DFT results

formula & space group & system & theory & result \\
\hline
Ca2TiSiO6 & P4/mmm & +1% uniaxial strain along [110] & GGA-PBE & directional harmonic mean hole mass ⟨1/mh*⟩⁻¹ 1.087 m0 \\
MoMnCoAl & P-43m & - & GGA-PBE & unit cell dimension a 5.873 Å \\